DFT results

r2SCAN0 predicts that monoclinic ordered Hf0.5Ti0.5GeO4 [C2/m, #12] (in the HfZr2TiO8 lattice) has a calculated lowest direct bandgap of 3.412 eV.